* PbSc2Te4 (lead scandium telluride) (C2/m, monoclinic), temperature: 300, carriers: electrons, doping: 19: r2SCAN electron mobility μe at 300 K along the second-highest-mobility axis (AMSET) 50 cm²/Vs, relative contribution of polar optical phonons to electron scattering in the pure crystal at 300 K 98 %, inverse electron lifetime due to polar phonons in the impurity-free crystal at 300 K 76.1 per ps, electron mobility at n = 10¹⁹ cm⁻³ and 300 K (AMSET) 54 cm²/Vs, electrical conductivity at an electron concentration of 10¹⁹ cm⁻³ and 300 K (AMSET) 86 S/cm, peak n-type thermoelectric power factor S²σ at 300 K along the most favorable axis, from AMSET 14.1 μW/(cm K²)
* Ru6Ga5Ge (ruthenium gallium germanide) (P-3m1, trigonal): r2SCAN net magnetic moment μ 0.00 μB/atom
* LaCu2Sb2 (lanthanum copper antimonide) (P4/nmm, tetragonal): r2SCAN bulk modulus 81 GPa
* hexagonal La(OH)3(10-10) surface (P63/m, hexagonal): r2SCAN specific surface energy 0.40 J m-2
* intermetallic Hf6FeGa2 (P-62m, hexagonal): r2SCAN largest atomic magnetic moment 1.31 μB, saturation magnetisation μ_0M_s 0.00 T, absolute value of the spin polarization at EF 0.00 %, ferromagnetic stabilization energy relative to the lowest competing magnetic order -14 meV per magnetic atom
* Nd2EuS4 (I-42d): r2SCAN+rVV10 theoretical density 5.96 g/cm³, formation energy with respect to competing phases -21 meV/atom
* PbY2Te4 (lead yttrium telluride) (P2/m, monoclinic): HSE06 calculated Eg (direct) 1.79 eV, theoretical density 5.92 g/cm³, formation energy with respect to competing phases 28 meV/atom
* Fe2NiB (iron nickel boride) (I-4, tetragonal), (1 0 0) surface: r2SCAN specific surface energy 2.71 J m-2